Simulation summary

With PBEsol on HSE06 geometries, we obtain for zirconium incorporated on the magnesium sublattice in magnesia (charge 0, spin 1, about D4h symmetry, nucleus: Mg with 6 O at 2.10 to 2.13 Å, 3.0 Å from the atom with the most spin, mean of 8 alike) (remark: a mean over unlike nuclei or directions; the isotropic part lacks core polarization) an isotropic hyperfine constant a(²⁵Mg) of -0.94 MHz and an axial component b of the ²⁵Mg hyperfine tensor (A<sub>∥</sub> = A<sub>iso</sub> + 2b) of -0.18 MHz.